First-principles data

trigonal GaAlB₂N₄ (P3m1)
functional: r2SCAN+rVV10
density of states within about 0.2 eV of the Fermi level: 0.314 states/eV per atom

rhombohedral CSi₅N₈ (R3̄m)
functional: DFT (PBE)
volume: 8 Å³ per atom